compound, space group, case, functional, remark, result
Lu2ScInO, P4/mmm, on the lattice of Y2ScInO, hybrid DFT (HSE06), -, calculated bandgap 0.0 eV
TaNbCu₃In₃, No. 99, -, DFT (r2SCAN), -, lowest optical-branch frequency at the BZ center (negative for an imaginary mode) 50.60 cm-1
V₄Ta, No. 166, -, DFT (r2SCAN), doubtful, electron-phonon resistivity at 300 K 48 μΩ·cm
BaIn₂P₂, No. 166, -, DFT (r2SCAN), -, K0 53 GPa